Relaxed structures from a DFT study of an O vacancy near the interface of Al2O3 on As-terminated In0.5Ga0.5As(001)

They can include metastable forms and reference structures, such as a clean host or a free molecule. Learned potentials proposed many of the starting structures, and made any amorphous part.

A periodic cell (Al58As56Ga24H4In24O80, charge +2), relaxed in r2SCAN:
246
Lattice="11.849 0 0 0 11.7451 0 -0.5169 -0.4714 31.2563" pbc="T T T"
As 0.637 1.159 0.186
As 7.988 2.181 0.242
As 4.158 4.829 0.209
As 8.038 7.848 0.196
As 10.595 5.054 0.429
H 5.222 5.906 0.375
As 0.654 6.671 0.477
As 9.495 9.817 0.599
In 5.657 8.934 1.316
Ga 2.688 0.305 1.392
In 5.807 3.138 1.648
Ga 8.424 0.155 1.702
In 11.526 3.03 1.816
Ga 2.567 5.845 1.841
Ga 8.924 6.155 1.87
In 11.608 8.807 1.854
As 4.119 1.602 2.977
As 4.076 7.47 2.962
As 1.472 10.43 2.969
As 7.385 4.617 3.115
As 7.115 10.325 3.09
As 9.938 1.484 3.187
As 1.388 4.321 3.316
As 10.113 7.474 3.496
Ga 2.767 8.918 4.534
In 11.652 0.034 4.574
In 5.6 0.089 4.597
Ga 8.618 3.004 4.636
In 5.673 6.011 4.559
Ga 2.828 2.938 4.688
Ga 8.586 8.95 4.705
In 11.69 5.847 4.808
As 1.417 1.457 6.082
As 7.248 1.521 6.063
As 10.002 4.391 6.148
As 4.172 4.46 6.073
As 1.454 7.437 6.076
As 7.252 7.418 6.104
As 4.083 10.32 6.082
As 10.041 10.361 6.094
Ga 8.661 0.065 7.549
Ga 2.774 5.908 7.544
Ga 2.73 -0.006 7.604
In 11.654 2.918 7.587
In 5.709 2.972 7.615
Ga 8.632 5.907 7.576
In 11.626 8.832 7.577
In 5.678 8.865 7.618
As 4.122 1.453 9.05
As 10.043 1.456 9.034
As 1.406 4.429 9.001
As 4.117 7.321 9.039
As 10.025 7.342 9.032
As 7.33 10.324 9.03
As 7.307 4.435 9.068
As 1.384 10.27 9.066
In 11.626 -0.015 10.544
Ga 2.754 2.937 10.496
Ga 8.699 2.937 10.496
In 11.603 5.828 10.511
Ga 2.741 8.745 10.52
Ga 8.672 8.826 10.527
In 5.741 0.002 10.565
In 5.675 5.86 10.57
As 4.176 10.16 11.945
As 1.376 1.497 11.958
As 7.359 1.507 11.995
As 4.114 4.332 12.03
As 10.069 4.31 12.01
As 1.352 7.274 11.973
As 7.303 7.328 11.982
As 10.064 10.251 12.021
Ga 2.781 -0.065 13.272
Ga 8.646 5.79 13.392
Ga 8.742 0.055 13.467
Ga 2.659 5.756 13.457
In -0.207 8.731 13.507
In -0.185 2.88 13.586
In 5.777 2.918 13.551
In 5.737 8.731 13.572
As 4.136 1.3 14.778
As 1.439 10.319 14.791
As 4.014 7.176 14.901
As 9.968 7.191 14.871
As 7.403 10.335 14.879
As 7.323 4.47 15.048
As 10.127 1.395 15.117
As 1.389 4.319 15.118
Ga 8.776 8.834 16.306
Ga 2.857 8.907 16.254
In 5.608 -0.167 16.38
Ga 2.787 2.588 16.394
Ga 8.697 2.954 16.465
In 11.521 5.821 16.493
In -0.083 -0.183 16.596
In 5.513 5.768 16.562
As 0.763 8.02 17.474
As 6.597 7.994 17.522
H 8.444 0.318 17.71
As 4.582 3.54 17.736
As 2.135 0.634 17.775
As 7.339 1.358 17.769
As 10.648 9.51 17.909
As 4.675 9.615 17.869
As 10.021 4.462 18.238
H 1.105 7.749 18.926
Al 3.025 3.869 19.451
O 1.42 4.565 19.782
O 6.891 5.829 19.828
O 9.584 11.417 19.795
Al -0.156 3.646 19.866
Al 6.927 7.768 19.922
O 0 1.856 20.008
Al 8.65 5.631 19.967
Al 1.581 0.962 20.103
Al 7.478 1.656 20.207
O 6.931 9.529 20.267
O 4.497 0.24 20.357
O 8.797 7.406 20.404
Al 10.405 0.952 20.549
O 9.143 2.241 20.559
O 3.833 5.063 20.602
Al 8.326 10.579 20.584
O 2.764 2.417 20.718
O 6.093 2.691 20.74
Al 5.628 10.741 20.709
Al 4.51 1.846 20.816
Al 5.492 5.65 20.888
O 7.122 0.092 21
Al 2.151 5.748 21.072
O 5.468 7.42 21.11
O 1.178 -0.221 21.311
O 2.659 7.434 21.444
O 11.147 3.773 21.595
O 8.743 4.856 21.591
O 0.416 6.316 21.61
Al 9.88 8.149 21.666
O -0.273 8.811 21.902
O 9.15 9.765 21.93
Al 9.345 3.233 22.047
Al 4.17 8.231 22.031
O 4.748 9.953 22.114
O 10.519 0.63 22.334
O 6.248 5.01 22.419
Al 1.118 7.761 22.433
Al 0.688 10.317 22.419
Al 6.187 3.211 22.495
O 1.979 4.635 22.526
O 4.43 2.497 22.563
Al 0.177 4.908 22.611
O 7.804 2.438 22.687
Al 2.71 3.055 22.694
Al 7.941 5.797 22.9
O 9.332 7.048 22.98
O 1.955 9.311 23.12
O 1.28 2.247 23.349
Al 9.763 10.723 23.278
Al 11.418 1.747 23.39
O 10.123 2.919 23.714
O 4.137 7.641 23.739
Al 4.801 10.831 23.724
O 5.91 0.601 23.864
O 11.447 10.641 23.892
Al 7.512 1.344 24.044
O 8.488 -0.124 24.069
O 1.339 7.145 24.109
O 7.126 6.968 24.176
O 3.539 0.392 24.303
O -0.4 5.098 24.282
O 6.126 3.017 24.369
O 8.326 4.735 24.358
Al 4.651 1.816 24.498
O 6.121 9.844 24.505
Al 8.828 7.58 24.606
Al 2.648 8.435 24.599
O 9.063 9.302 24.612
O 3.261 3.171 24.663
Al 5.458 7.11 24.758
Al 9.98 4.255 24.926
O 3.772 9.865 25.022
Al 7.713 10.318 25.044
O -0.047 1.329 25.104
Al 6.727 4.508 25.102
Al 1.577 2.285 25.217
O 5.187 5.385 25.242
Al 0.911 5.87 25.29
Al -0.108 -0.382 25.469
O 8.015 1.579 25.824
Al 3.706 4.524 25.765
O 9.525 6.681 25.906
Al 3.015 11.33 25.87
O 2.576 5.791 25.999
O 1.014 3.724 26.089
O 1.329 10.655 26.139
Al 5.337 9.72 26.201
O 5.371 7.924 26.314
O 2.419 1.24 26.443
O 4.961 1.84 26.364
O 2.276 8.287 26.371
O 9.98 3.382 26.498
O 10.438 -0.099 26.641
Al 9.656 1.549 26.618
Al 6.625 2.193 26.743
O 6.878 3.961 26.744
O 7.102 10.279 26.69
O 0.306 6.542 26.802
O 11.076 9.03 27.049
Al 10.583 7.315 27.122
Al 1.028 9.235 27.232
O 4.273 10.881 27.197
O 3.489 3.816 27.475
Al 2.229 6.851 27.522
Al 3.54 1.909 27.651
Al 1.46 3.874 27.745
Al 5.434 7.477 28.039
Al 10.556 10.472 28.032
Al 9.819 3.579 28.316
O 3.975 6.485 28.322
O 8.526 8.351 28.339
O 9.516 1.812 28.413
O 6.993 1.927 28.414
Al 6.902 4.619 28.362
O 6.744 6.358 28.411
Al 7.498 9.803 28.393
O 5.68 9.117 28.603
O 1.892 2.436 28.706
O 1.67 5.397 28.658
O 10.391 6.545 28.748
O 1.573 8.186 28.69
O 8.582 4.718 28.818
O 0.378 10.409 28.766
O 9.037 10.931 28.761
O -0.296 3.795 28.902
Al 4.948 10.955 28.899
O 4.429 1.159 29.021
Al 3.884 4.832 29.014
Al 8.502 6.744 29.053
Al 8.105 0.687 29.206
O 5.504 3.93 29.206
O 6.68 11.244 29.221
Al -0.021 5.677 29.386
Al 5.749 2.15 29.685
Al 0.558 2.294 29.791
Al 1.513 9.531 29.803
H 9.42 9.531 30.433
As 3.516 10.198 30.994

A periodic cell (Al58As56Ga24H4In24O80, charge +1, net moment 1 μB), relaxed in r2SCAN:
246
Lattice="11.849 0 0 0 11.7451 0 -0.5169 -0.4714 31.2563" pbc="T T T"
As 0.481 0.937 0.222
As 7.968 2.088 0.245
As 4.104 4.701 0.188
As 8.094 7.776 0.163
As 10.551 4.93 0.306
As 0.617 6.53 0.275
H 5.191 5.741 0.42
As 9.529 9.744 0.587
In 5.527 8.68 1.121
Ga 2.376 0.212 1.56
In 5.683 2.989 1.635
Ga 8.383 0.024 1.72
In 11.497 2.913 1.671
In 11.636 8.592 1.744
Ga 2.459 5.725 1.772
Ga 8.949 5.981 1.827
As 4 1.477 3.01
As 3.987 7.317 2.96
As 6.985 10.143 2.976
As 1.397 10.191 3.045
As 9.909 1.401 3.147
As 7.323 4.479 3.058
As 1.288 4.207 3.27
As 10.06 7.378 3.441
In 5.541 -0.066 4.536
In 5.62 5.878 4.519
In 11.579 11.652 4.542
Ga 8.564 2.884 4.597
Ga 2.719 8.737 4.574
Ga 8.5 8.847 4.623
Ga 2.745 2.86 4.674
In 11.611 5.739 4.761
As 7.174 1.398 6.017
As 1.341 1.352 6.059
As 9.929 4.291 6.123
As 4.101 4.369 6.067
As 1.368 7.295 6.095
As 7.19 7.312 6.061
As 4.028 10.206 6.077
As 9.951 10.249 6.058
Ga 8.596 -0.029 7.514
Ga 2.714 5.807 7.548
Ga 8.572 5.818 7.544
In 11.552 8.744 7.547
Ga 2.673 -0.096 7.575
In 11.591 2.825 7.555
In 5.654 2.866 7.572
In 5.634 8.765 7.591
As 4.062 1.372 9.032
As 9.976 1.374 9.01
As 1.341 4.331 8.997
As 7.241 4.347 9.038
As 4.06 7.243 9.029
As 9.959 7.26 9.018
As 1.318 10.185 9.042
As 7.272 10.238 9.015
In 5.691 -0.069 10.541
In 11.576 -0.081 10.515
Ga 2.704 2.861 10.484
Ga 8.645 2.868 10.47
In 5.627 5.787 10.545
In 11.554 5.76 10.49
Ga 2.688 8.679 10.501
Ga 8.62 8.757 10.51
As 1.323 1.43 11.948
As 4.119 10.106 11.934
As 7.306 1.448 11.978
As 10.015 4.249 11.993
As 4.062 4.274 12.02
As 1.3 7.211 11.962
As 7.247 7.266 11.969
As 10.013 10.195 12.005
Ga 2.739 -0.11 13.27
Ga 8.7 0.01 13.448
Ga 8.605 5.744 13.372
In 5.739 2.874 13.534
Ga 2.616 5.708 13.45
In 11.602 8.689 13.488
In -0.224 2.836 13.568
In 5.69 8.687 13.553
As 4.095 1.271 14.774
As 1.39 10.28 14.788
As 3.968 7.142 14.898
As 9.923 7.154 14.854
As 7.36 10.297 14.864
As 7.284 4.44 15.036
As 10.088 1.36 15.107
As 1.345 4.276 15.114
Ga 2.819 8.883 16.249
Ga 8.732 8.797 16.29
In 5.579 -0.189 16.366
Ga 2.749 2.553 16.402
Ga 8.667 2.933 16.448
In 11.484 5.8 16.477
In -0.121 -0.208 16.597
In 5.485 5.751 16.555
As 0.719 7.997 17.473
As 6.558 7.981 17.527
H 8.411 0.315 17.707
As 4.537 3.542 17.741
As 2.096 0.604 17.778
As 7.308 1.358 17.766
As 10.599 9.483 17.893
As 4.635 9.605 17.862
As 10.004 4.487 18.265
H 1.046 7.712 18.927
Al 3.027 3.956 19.471
O 9.618 -0.25 19.759
O 1.426 4.662 19.813
Al -0.145 3.739 19.904
O 6.894 5.889 19.858
Al 6.93 7.825 19.93
O 0.029 1.948 20.018
Al 8.653 5.688 19.991
Al 1.606 1.041 20.102
Al 7.504 1.718 20.196
O 6.954 9.595 20.224
O 4.543 0.323 20.342
O 8.803 7.464 20.412
Al 10.432 1.027 20.522
Al 8.361 10.64 20.538
O 9.17 2.313 20.55
O 3.846 5.144 20.61
O 2.784 2.487 20.677
O 6.133 2.767 20.727
Al 5.659 10.809 20.682
Al 4.533 1.938 20.781
Al 5.498 5.731 20.921
O 7.162 0.149 20.979
Al 2.152 5.821 21.11
O 5.47 7.497 21.137
O 1.214 -0.145 21.313
O 2.649 7.494 21.49
O 11.18 3.856 21.639
O 8.763 4.928 21.621
O 0.416 6.362 21.712
Al 9.9 8.212 21.662
O -0.248 8.871 21.88
O 9.179 9.837 21.892
Al 9.38 3.302 22.043
Al 4.159 8.297 22.069
O 4.766 10.012 22.074
O 10.553 0.691 22.301
O 6.272 5.096 22.446
Al 0.725 10.373 22.396
O 4.455 2.601 22.527
Al 6.22 3.291 22.481
Al 1.105 7.823 22.496
O 2.036 4.736 22.567
O 7.843 2.528 22.677
Al 0.232 4.942 22.716
Al 2.758 3.161 22.753
Al 7.969 5.868 22.944
O 9.348 7.122 22.991
O 1.988 9.37 23.116
Al 9.804 10.816 23.226
O 1.292 2.383 23.328
Al -0.38 1.793 23.361
Al 4.835 10.928 23.642
O 10.157 2.954 23.707
O 5.942 0.691 23.753
O 4.129 7.696 23.781
O -0.374 10.683 23.849
O 8.522 -0.032 24.014
Al 7.529 1.426 24.02
O 3.581 0.445 24.202
O 7.158 7.041 24.239
O 1.214 7.321 24.235
O 6.153 3.092 24.337
O 8.357 4.822 24.423
O -0.354 5.128 24.412
O 6.164 9.967 24.442
Al 4.689 1.877 24.451
O 3.281 3.226 24.649
Al 8.898 7.68 24.621
O 9.117 9.404 24.556
Al 2.613 8.542 24.665
Al 5.46 7.15 24.79
Al 10 4.238 24.937
O 0.049 1.325 25.029
O 3.825 9.921 24.969
Al 7.764 10.402 24.972
Al 6.713 4.564 25.124
Al 1.599 2.321 25.237
O 5.16 5.443 25.283
Al -0.033 -0.365 25.428
Al 0.791 6.093 25.468
Al 3.075 -0.362 25.78
O 7.993 1.592 25.816
Al 3.635 4.567 25.815
O 9.744 6.97 25.931
O 2.488 5.84 25.993
O 1.424 10.638 26.025
Al 5.368 9.802 26.084
O 5.026 1.806 26.269
O 1.06 3.599 26.284
O 5.425 8.034 26.335
O 2.502 1.234 26.359
O 9.924 3.391 26.479
O 2.314 8.349 26.452
O 10.466 -0.011 26.559
Al 9.623 1.602 26.623
O 7.186 10.232 26.632
Al 6.633 2.22 26.765
O 6.851 3.992 26.758
O 4.391 10.942 27.119
O 0.329 6.625 27.178
O 3.644 3.761 27.439
Al 10.424 7.673 27.373
O 11.301 9.226 27.442
Al 1.293 9.471 27.508
Al 3.604 1.944 27.558
Al 2.302 6.873 27.56
Al 1.199 3.593 28.011
Al 5.359 7.495 28.026
Al 10.835 10.841 28.091
O 8.65 8.362 28.184
Al 7.901 9.945 28.231
Al 9.798 3.637 28.337
Al 6.85 4.734 28.346
O 3.998 6.412 28.263
O 7.017 1.916 28.425
O 9.509 1.855 28.409
O 6.748 6.488 28.374
O 0.698 11.087 28.507
O 1.947 2.122 28.714
O -0.398 4.097 28.66
O 1.85 5.216 28.678
O 8.54 4.801 28.764
O 2.012 8.308 28.836
O 9.224 11.044 28.763
O 4.577 1.247 28.887
O 10.32 6.696 28.864
O 4.913 8.975 28.87
Al 4.996 11.103 28.852
Al 3.739 4.772 28.975
Al 0.035 5.819 28.998
Al 8.503 6.763 29.091
O 6.778 11.057 29.075
Al 8.147 0.738 29.246
O 5.524 4.013 29.248
Al 1.473 0.589 29.583
Al 5.785 2.265 29.696
Al 3.389 8.845 29.848
H 9.451 9.498 30.424
As 3.334 11.053 30.724

A periodic cell (Al58As56Ga24H4In24O80), relaxed in r2SCAN:
246
Lattice="11.849 0 0 0 11.7451 0 -0.5169 -0.4714 31.2563" pbc="T T T"
As 0.48 0.931 0.227
As 4.113 4.715 0.205
As 0.63 6.543 0.25
As 8.042 7.741 0.178
As 7.986 2.13 0.287
As 10.568 4.918 0.309
H 5.207 5.741 0.474
As 9.481 9.726 0.583
In 5.424 8.541 0.997
Ga 2.405 0.233 1.524
In 5.706 3.004 1.639
Ga 8.348 0.021 1.705
In 11.503 2.909 1.669
In 11.615 8.592 1.721
Ga 2.464 5.733 1.774
Ga 8.947 5.986 1.805
As 6.927 10.107 2.912
As 4.019 1.476 2.997
As 4.008 7.29 2.985
As 1.413 10.184 3.009
As 9.907 1.383 3.136
As 7.333 4.484 3.078
As 1.29 4.205 3.267
As 10.059 7.373 3.433
In 5.613 5.859 4.534
In 11.582 11.633 4.512
In 5.548 11.655 4.508
Ga 8.569 2.872 4.583
Ga 2.721 8.732 4.554
Ga 8.467 8.845 4.574
Ga 2.746 2.85 4.659
In 11.608 5.735 4.749
As 1.339 1.336 6.043
As 7.174 1.381 6.004
As 9.941 10.23 6.028
As 4.101 4.342 6.074
As 9.93 4.282 6.118
As 1.37 7.287 6.085
As 7.192 7.307 6.056
As 4.027 10.202 6.067
Ga 8.599 -0.044 7.492
In 11.59 2.812 7.538
Ga 2.709 5.793 7.537
Ga 8.57 5.812 7.531
In 11.541 8.731 7.523
Ga 2.669 -0.107 7.562
In 5.652 2.84 7.565
In 5.63 8.756 7.576
As 4.057 1.354 9.032
As 9.974 1.361 8.999
As 1.338 4.316 8.99
As 7.239 4.333 9.028
As 4.057 7.233 9.021
As 9.957 7.25 9.013
As 1.309 10.171 9.028
As 7.271 10.227 9.005
In 5.688 -0.084 10.532
In 11.572 -0.093 10.503
Ga 2.7 2.847 10.476
Ga 8.642 2.856 10.458
In 11.549 5.745 10.478
In 5.623 5.773 10.532
Ga 2.681 8.668 10.488
Ga 8.614 8.745 10.499
As 1.316 1.418 11.944
As 4.112 10.094 11.927
As 7.301 1.437 11.972
As 10.009 4.237 11.987
As 4.059 4.262 12.013
As 1.295 7.196 11.954
As 7.241 7.253 11.963
As 10.007 10.185 11.998
Ga 2.733 -0.12 13.265
Ga 8.694 -0.001 13.442
Ga 2.611 5.693 13.443
Ga 8.598 5.729 13.367
In 5.733 2.862 13.529
In 5.682 8.676 13.544
In 11.593 8.674 13.475
In 11.617 2.825 13.563
As 4.089 1.261 14.774
As 9.916 7.142 14.849
As 1.379 10.268 14.775
As 3.961 7.13 14.888
As 7.352 10.288 14.86
As 7.277 4.428 15.037
As 10.078 1.351 15.106
As 1.337 4.264 15.111
Ga 2.814 8.876 16.232
Ga 8.721 8.784 16.284
In 5.573 -0.198 16.369
Ga 2.742 2.541 16.407
Ga 8.656 2.92 16.456
In 5.476 5.746 16.55
In 11.477 5.79 16.476
In -0.129 -0.221 16.588
As 0.712 7.99 17.465
As 6.548 7.977 17.53
H 8.405 0.304 17.719
As 4.522 3.549 17.74
As 2.083 0.585 17.776
As 7.301 1.346 17.782
As 4.616 9.593 17.849
As 10.589 9.473 17.885
As 10.001 4.484 18.273
H 1.038 7.707 18.92
Al 3.022 3.955 19.483
O 9.625 -0.247 19.769
O 1.421 4.666 19.828
Al -0.146 3.741 19.92
O 6.89 5.896 19.864
Al 6.922 7.832 19.937
O 0.03 1.95 20.023
Al 8.65 5.694 19.995
Al 1.599 1.032 20.103
Al 7.504 1.717 20.218
O 6.953 9.603 20.238
O 4.56 0.305 20.347
O 8.803 7.47 20.418
Al 10.435 1.031 20.541
Al 8.371 10.641 20.55
O 9.171 2.317 20.555
O 2.784 2.467 20.639
O 3.839 5.146 20.62
O 6.118 2.754 20.73
Al 5.678 10.815 20.746
Al 4.519 1.919 20.792
Al 5.492 5.736 20.927
O 7.179 0.15 21.011
Al 2.146 5.823 21.129
O 5.459 7.503 21.138
O 1.212 -0.154 21.318
O 2.639 7.499 21.502
O 8.763 4.929 21.621
O 11.178 3.861 21.651
O 0.415 6.366 21.739
Al 9.907 8.212 21.672
O -0.245 8.87 21.91
O 9.188 9.838 21.899
Al 9.378 3.302 22.054
Al 4.149 8.3 22.082
O 4.769 10.01 22.111
O 10.555 0.707 22.316
O 6.268 5.086 22.438
Al 0.726 10.377 22.423
O 4.436 2.591 22.528
Al 6.207 3.284 22.48
Al 1.108 7.822 22.539
O 2.029 4.727 22.582
O 7.835 2.526 22.672
Al 0.223 4.946 22.738
Al 2.76 3.166 22.819
Al 7.968 5.871 22.942
O 9.359 7.122 22.994
O 1.979 9.369 23.155
Al 9.789 10.803 23.259
Al -0.388 1.791 23.399
O 1.292 2.37 23.364
O 10.151 2.961 23.719
Al 4.834 10.898 23.705
O 5.936 0.676 23.768
O 4.114 7.691 23.778
O -0.378 10.712 23.868
O 8.516 -0.013 24.021
Al 7.514 1.437 24.031
O 3.581 0.431 24.241
O 7.149 7.052 24.191
O 6.153 3.074 24.329
O 1.23 7.303 24.273
O 8.354 4.824 24.418
O -0.356 5.131 24.433
Al 4.692 1.855 24.481
O 6.167 9.951 24.487
Al 8.87 7.701 24.607
O 9.101 9.425 24.551
O 3.294 3.226 24.668
Al 2.618 8.536 24.714
Al 5.455 7.143 24.764
Al 9.994 4.247 24.951
O 3.823 9.907 25.011
Al 7.758 10.437 25.014
O 0.03 1.351 25.086
Al 6.714 4.551 25.113
O 5.171 5.429 25.239
Al 1.596 2.33 25.275
Al -0.056 -0.353 25.464
Al 0.831 6.049 25.511
Al 3.068 -0.374 25.825
O 7.983 1.606 25.828
Al 3.664 4.577 25.826
O 9.669 7.001 25.948
O 2.562 5.885 26.006
O 1.401 10.654 26.058
Al 5.402 9.779 26.182
O 5.033 1.807 26.295
O 1.107 3.668 26.28
O 5.409 7.989 26.302
O 2.508 1.249 26.383
O 10.398 -0.029 26.539
O 9.934 3.39 26.489
O 2.3 8.386 26.517
Al 9.617 1.601 26.621
O 6.848 3.997 26.741
O 7.182 10.317 26.657
Al 6.636 2.229 26.797
O 0.385 6.578 27.189
O 4.355 10.94 27.152
Al 10.195 7.783 27.411
O 11.224 9.226 27.421
O 3.679 3.799 27.46
Al 1.21 9.477 27.535
Al 3.607 1.971 27.59
Al 2.32 6.896 27.589
Al 1.241 3.652 28.023
Al 5.498 7.534 28.024
Al 10.697 10.82 28.089
O 8.587 8.369 28.218
O 6.794 6.41 28.347
O 4.043 6.549 28.336
O 9.555 1.835 28.413
Al 9.841 3.624 28.355
Al 6.894 4.66 28.36
Al 7.577 9.879 28.359
O 7.071 2.086 28.469
O 0.569 11.1 28.498
O 5.784 9.165 28.599
O 1.928 2.15 28.703
O -0.365 4.137 28.65
O 1.914 5.248 28.697
O 8.574 4.76 28.797
O 10.29 6.718 28.841
O 9.112 10.996 28.79
Al 5.023 11.117 28.847
O 4.587 1.294 28.911
Al 0.029 5.885 28.929
O 1.85 8.273 28.894
Al 3.79 4.854 28.994
O 6.759 -0.407 29.116
Al 8.476 6.732 29.119
Al 8.158 0.771 29.241
O 5.525 4.057 29.286
Al 1.39 0.613 29.532
Al 5.793 2.298 29.725
Al 2.896 8.685 30.268
H 9.382 9.469 30.413
As 3.217 11.006 30.558

A periodic cell (Al58As56Ga24H4In24O80), relaxed in r2SCAN:
246
Lattice="11.849 0 0 0 11.7451 0 -0.5169 -0.4714 31.2563" pbc="T T T"
As 8.076 7.791 0.144
As 4.082 4.714 0.201
As 0.48 0.973 0.306
As 7.95 2.069 0.261
As 10.531 4.92 0.425
H 5.179 5.746 0.439
As 0.591 6.529 0.526
As 9.522 9.749 0.602
In 5.324 8.635 0.919
Ga 2.419 0.21 1.508
Ga 8.35 -0.012 1.749
In 5.69 2.988 1.66
In 11.474 2.898 1.751
Ga 8.897 6.053 1.824
Ga 2.491 5.709 1.906
In 11.58 8.671 1.865
As 6.914 10.069 2.919
As 4.016 1.451 3.013
As 4.023 7.32 3.004
As 7.314 4.491 3.08
As 1.439 10.211 3.072
As 9.867 1.375 3.186
As 1.289 4.165 3.339
As 10.023 7.37 3.496
In 5.595 5.857 4.547
In 5.56 11.638 4.517
In 11.573 11.636 4.549
Ga 8.535 2.874 4.615
Ga 2.714 8.713 4.594
Ga 8.439 8.849 4.617
Ga 2.756 2.809 4.704
In 11.599 5.729 4.784
As 7.155 1.375 6.033
As 1.333 1.321 6.085
As 4.097 4.334 6.096
As 9.916 4.274 6.14
As 1.356 7.282 6.12
As 7.174 7.292 6.083
As 4.031 10.195 6.087
As 9.929 10.229 6.056
Ga 8.591 -0.045 7.514
In 11.527 8.728 7.549
In 5.64 2.834 7.591
In 11.582 2.807 7.559
Ga 2.702 5.781 7.556
Ga 8.56 5.806 7.552
In 5.622 8.747 7.6
Ga 2.668 11.618 7.587
As 9.971 1.353 9.017
As 1.333 4.306 9.008
As 7.235 4.323 9.047
As 4.05 7.22 9.037
As 9.948 7.241 9.033
As 1.305 10.156 9.049
As 7.267 10.218 9.021
As 4.049 1.344 9.052
In 5.685 -0.093 10.543
In 11.571 -0.101 10.517
Ga 2.694 2.837 10.492
Ga 8.64 2.848 10.47
In 11.545 5.736 10.489
In 5.621 5.765 10.546
Ga 2.676 8.653 10.501
Ga 8.609 8.738 10.514
As 4.111 10.082 11.932
As 1.315 1.407 11.958
As 7.301 1.427 11.978
As 10.011 4.225 11.995
As 4.058 4.252 12.024
As 1.293 7.183 11.962
As 7.239 7.245 11.974
As 10.005 10.177 12.008
Ga 2.735 -0.135 13.268
Ga 8.693 -0.007 13.446
Ga 2.611 5.685 13.447
Ga 8.602 5.719 13.367
In 5.736 2.853 13.534
In 5.683 8.673 13.55
In 11.595 8.664 13.478
In 11.617 2.816 13.571
As 4.097 1.244 14.77
As 9.919 7.131 14.846
As 1.378 10.255 14.775
As 3.958 7.13 14.886
As 7.354 10.284 14.863
As 7.284 4.419 15.033
As 10.074 1.343 15.109
As 1.342 4.255 15.11
Ga 2.816 8.872 16.238
Ga 8.726 8.776 16.275
In 5.579 -0.204 16.377
Ga 2.754 2.533 16.392
Ga 8.659 2.916 16.457
In 5.479 5.742 16.529
In 11.486 5.784 16.467
In -0.135 -0.232 16.58
As 0.713 7.984 17.463
As 6.558 7.966 17.509
H 8.415 0.308 17.738
As 2.078 0.573 17.747
As 4.556 3.541 17.698
As 7.306 1.347 17.792
As 10.588 9.463 17.88
As 4.628 9.581 17.854
As 10.014 4.475 18.262
H 1.034 7.697 18.917
Al 3.053 3.926 19.439
O 9.668 -0.252 19.769
O 1.454 4.648 19.791
O 6.926 5.876 19.833
Al -0.127 3.746 19.898
Al 6.965 7.827 19.903
O 0.033 1.961 20.013
Al 8.68 5.683 19.987
Al 1.604 1.044 20.061
Al 7.505 1.72 20.227
O 6.997 9.603 20.204
O 4.596 0.303 20.354
O 8.83 7.46 20.409
O 2.804 2.439 20.542
Al 8.41 10.639 20.54
Al 10.457 1.029 20.551
O 9.177 2.303 20.581
O 3.874 5.122 20.584
Al 5.724 10.815 20.72
Al 4.508 1.91 20.816
O 6.112 2.741 20.759
Al 5.524 5.724 20.887
O 7.217 0.144 21.013
Al 2.192 5.8 21.074
O 5.509 7.497 21.085
O 1.206 -0.12 21.296
O 2.709 7.488 21.406
O 11.182 3.889 21.625
O 8.777 4.933 21.624
O 0.456 6.38 21.643
Al 9.927 8.21 21.66
O -0.218 8.89 21.836
O 9.206 9.828 21.899
Al 4.209 8.308 22.005
Al 9.392 3.309 22.058
O 4.829 10.011 22.09
O 10.573 0.68 22.33
O 6.275 5.101 22.426
Al 1.172 7.865 22.364
Al 0.738 10.4 22.394
O 4.388 2.624 22.533
Al 6.191 3.298 22.497
O 2.035 4.746 22.561
O 7.838 2.562 22.702
Al 0.229 4.987 22.683
Al 2.741 3.204 22.912
Al 7.977 5.87 22.939
O 9.375 7.126 22.998
O 2.065 9.404 23.014
Al 9.809 10.789 23.26
Al -0.376 1.76 23.419
O 1.278 2.386 23.396
O 5.907 0.73 23.709
O 10.19 2.966 23.718
O 4.197 7.692 23.707
Al 4.838 10.943 23.665
O -0.355 10.64 23.868
O 8.514 -0.028 24.001
Al 7.511 1.414 23.999
O 1.323 7.355 24.076
O 7.163 7.05 24.196
O 3.562 0.441 24.264
O 6.102 3.119 24.336
O 8.357 4.828 24.427
O -0.364 5.208 24.384
Al 4.667 1.871 24.491
Al 2.726 8.53 24.55
O 6.198 10.042 24.484
Al 8.881 7.692 24.621
O 9.123 9.414 24.551
O 3.261 3.217 24.713
Al 5.483 7.15 24.772
Al 10.016 4.261 24.938
O 3.854 9.921 24.942
Al 7.805 10.433 25.038
O 0.052 1.232 25.067
Al 6.711 4.56 25.134
Al 1.556 2.246 25.326
O 5.15 5.454 25.287
Al 0.792 6.265 25.33
Al -0.081 11.297 25.507
O 7.928 1.603 25.79
Al 3.638 4.571 25.841
Al 3.056 11.318 25.848
O 2.363 5.717 25.975
O 9.641 7.01 25.988
Al 5.395 9.792 26.105
O 1.388 10.476 26.074
O 4.985 1.834 26.295
O 0.953 3.498 26.335
O 5.485 8.017 26.315
O 2.581 8.198 26.313
O 10.244 -0.088 26.42
O 2.472 1.167 26.443
O 9.906 3.385 26.465
Al 9.565 1.583 26.582
O 7.21 10.19 26.68
Al 6.594 2.221 26.779
O 6.847 3.992 26.77
O 0.346 7.173 26.808
O 4.411 10.935 27.107
Al 1.171 8.968 27.166
Al 10.419 7.744 27.385
O 3.64 3.793 27.466
Al 2.322 6.764 27.534
O 11.256 9.363 27.546
Al 3.543 1.963 27.624
Al 1.131 3.668 28.028
Al 5.35 7.466 28.005
Al 10.732 10.997 28.072
O 4.009 6.323 28.224
Al 9.781 3.591 28.313
O 8.691 8.353 28.258
Al 7.867 9.912 28.302
O 0.288 0.133 28.35
O 9.438 1.833 28.362
O 6.979 1.891 28.427
Al 6.889 4.74 28.355
O 6.76 6.484 28.381
O 1.606 5.373 28.604
O 1.976 8.224 28.685
O 2.012 2.321 28.797
O -0.452 4.023 28.791
O 8.574 4.798 28.776
O 10.428 6.669 28.828
O 4.857 8.937 28.818
O 9.145 11.052 28.801
O 4.557 1.256 28.908
Al 4.926 11.085 28.867
Al 3.882 4.714 29.015
Al 8.557 6.749 29.127
O 6.707 11.022 29.112
Al 8.09 0.719 29.253
O 5.581 4 29.275
Al -0.059 5.682 29.411
Al 1.293 0.829 29.564
Al 5.781 2.232 29.724
Al 3.298 8.808 29.768
H 9.53 9.499 30.468
As 3.056 11.038 30.518
